DFT results

We ran rev-vdW-DF2 on a two-dimensional structure of alpha-SnO [P4/nmm] (5L) and found that its energy of cleavage is 0.4 J/m2.
When Au2In2SnSb [Amm2] is calculated with SCAN, the DOS within ~0.4 eV of EF is 0.370 states/eV per atom.
We ran DFT (PBE) on Au₃AgAs₄O₁₂ [C2] and found that its mean interatomic distance between silver and its 2 nearest neighbouring atoms is 2.217 Å and its mean interatomic distance between gold and its 2 nearest neighbouring atoms is 2.021 Å.
When Mg3Zn2O5 [R-3m] is calculated with DFT (PBEsol), the a-axis lattice constant is 3.000 Å and the c is 36.53 Å.